crystal, system, theory, remark, binding energy (positive if bound) relative to interstitial H 5.8 Å into the amorphous InGaZn4O7 (Fermi level at the VBM of amorphous InGaZn4O7) [eV], binding energy (positive if bound) relative to interstitial H 5.8 Å into the amorphous InGaZn4O7 (Fermi level at mid-gap of amorphous InGaZn4O7) [eV], binding energy (positive if bound) relative to interstitial H 5.8 Å into the amorphous InGaZn4O7 (Fermi level at the CBM of amorphous InGaZn4O7) [eV]
substitutional W on an Zn site with added H near the amorphous HfO₂/amorphous InGaZn₄O₇ interface, 0.3 Å into the a-HfO₂ from interface 1, HSE06, one site in one model; includes a wider rearrangement of the stack; the passivant doesn't stay bonded at the defect; not checked against measurements, 0.00, 0.00, 0.00